DFT results

CH₃C(CH)CH(ads) on NiAl(110) with Al/Ni termination was studied in RPBE//rev-vdW-DF2 (remark: the same calculation in rev-vdW-DF2 missed its lab check), where its formation energy (against CH4(g) and H2(g)) equals 5.57 eV. CH₃C(CH₃)CH₃ adsorbed at the Ru/Si-terminated (110) face of CsCl-type RuSi was studied in RPBE//rev-vdW-DF2 (remark: the same calculation in rev-vdW-DF2 missed its lab check), where its formation energy (against CH4(g) and H2(g)) equals 3.63 eV. Within optB88-vdW//rev-vdW-DF2, flake-C10 adsorbed on Ru(10-15) (flake-C10: two fused rings of six bare carbon atoms) (remark: the same calculation in rev-vdW-DF2 missed its lab check) is found to have a formation energy (against CH4(g) and H2(g)) of 15.17 eV. Within HISS, amorphous InGaZnO₄ containing one interstitial N₂ molecule (at a site beside a void where it rests at charge 0 as an N2 molecule, with N bonded to Zn at 2.20 Å, and N bonded to In at 2.60 Å, Fermi level at the conduction band minimum, against N2 gas) (remark: a learned potential made the glass; not checked against measurements; without dispersion; one site in one model) is found to have a formation energy (charge 0) of 1.65 eV. MoH2(cyclo[CCHCHCHCH])Cp adsorbed on Mo(111) was studied in optB88-vdW//rev-vdW-DF2 (remark: the same calculation in rev-vdW-DF2 missed its lab check), where its formation energy (against Mo(s), CH4(g) and H2(g)) equals 6.93 eV. Rh(111) with adsorbed RhH(PF₃)₂ was studied in rev-vdW-DF2 (remark: this method missed its lab check; a bond is so stretched that an adsorbate may be little more than its pieces; a ligand is bound by another atom than usual), where its formation energy (against Rh(s), HF(g), PH3(g) and H2(g)) equals -5.32 eV. interstitial F in amorphous Ga-Zn oxide (Ga:Zn = 1:5) (at a site where it rests at charge -1 as a fluoride ion, with F bonded to Zn at 1.98 Å, Zn at 2.05 Å, Fermi level at the conduction band minimum, against ½F2) was studied in DD-PBE0 (remark: a learned potential made the glass; not checked against measurements; one site in one model), where its formation energy (charge -1) equals -4.10 eV. Within r2SCAN+rVV10//rev-vdW-DF2, CH3CHCHCH adsorbed on Si-terminated PtSi(011) (axes b < a < c) (remark: the same calculation in rev-vdW-DF2 missed its lab check) is found to have a formation energy (against CH4(g) and H2(g)) of 2.72 eV. Within r2SCAN+rVV10//rev-vdW-DF2, CH₃C(CH)CH₃ adspecies on the Al termination of Al₃Ti(110) (remark: the same calculation in rev-vdW-DF2 missed its lab check) is found to have a formation energy (against CH4(g) and H2(g)) of 3.41 eV. Cl_i in a-In-Ga-Zn-O (In:Ga:Zn = 2:3:1) (position occupied in the -1 charge state by chloride, with In–Cl bond distances of 2.56 and 2.74 Å, εF at the CBM, Cl chemical potential taken from ½Cl₂) was studied in HSE (remark: a learned potential made the glass; not checked against measurements; one site in one model; includes a lasting rearrangement of the glass), where its formation energy (charge -1) equals -0.52 eV. Within r2SCAN+rVV10//rev-vdW-DF2, Ta(NH2)Cp2 adsorbed on N-terminated ε-TaN(10-11) (remark: the same calculation in rev-vdW-DF2 missed its lab check) is found to have a formation energy (against Ta(s), CH4(g), NH3(g) and H2(g)) of 8.07 eV. Within rev-vdW-DF2, Cu(111) with adsorbed CH₂C(O)CHCO (remark: this method missed its lab check) is found to have a formation energy (against CH4(g), H2O(g) and H2(g)) of 6.36 eV.